Calculated properties

diamond cubic Si in Fd-3m, Au on Si's site next to interstitial O, charge 0, spin 1/2, about Cs symmetry, nucleus: Si with 4 Si at 2.35 to 2.36 Å, 2.36 Å from the atom with the most spin, mean of 2 alike by HSE06 → atomic spin population (Voronoi partitioning) 0.041 electrons, PAW-sphere s spin population of the atom 0.002 electrons, p-orbital spin population in the atom's PAW sphere 0.011 electrons, d contribution to the site's PAW-sphere spin magnetisation 0.004 electrons